Simulation summary

trigonal LiRhO2 (P-3m1) was studied in r²SCAN+rVV10, where its net magnetic moment equals 0.00 μB/atom. Within DFT (PBE), hexagonal YAuGe (P63mc) is found to have a formation energy of -0.85 eV/atom.